First-principles data

CaLaRh2Al4 in P21/m by GGA-PBEsol -> atomic volume 19.5 Å³/atom